{"formula": "tetragonal CaZnSbF", "sg": "P4/nmm", "case": "hole transport", "xc": "r2SCAN with spin–orbit coupling", "remark": "The undoped crystal's own electrons and holes change the coefficient by 10 μV/K or more up to 10¹⁹ per cm³ at 600 K and up to 10¹⁹ at 900 K, and the second set's often at heavier doping and lower temperature too. Those values, of which some even have their sign reversed, hang on the gap, and on giving electrons and holes the same relaxation time. r2SCAN usually makes a gap too narrow. HSE06 gives these bands a gap of 0.76 eV", "Seebeck coefficient at 900 K (doping 1e+18 per cm³) [μV/K]": -32, "Seebeck coefficient at 900 K (doping 1e+19 per cm³) [μV/K]": 161, "Seebeck coefficient at 900 K (doping 1e+20 per cm³) [μV/K]": 299, "Seebeck coefficient at 900 K (doping 1e+21 per cm³) [μV/K]": 124}
{"formula": "CdCl2-type cadmium bromide", "case": "negative charge carriers (e⁻)", "xc": "HSE06 with spin–orbit coupling", "Seebeck coefficient at 900 K (doping 1e+18 per cm³) [μV/K]": -475, "Seebeck coefficient at 900 K (doping 1e+19 per cm³) [μV/K]": -281, "Seebeck coefficient at 900 K (doping 1e+20 per cm³) [μV/K]": -116}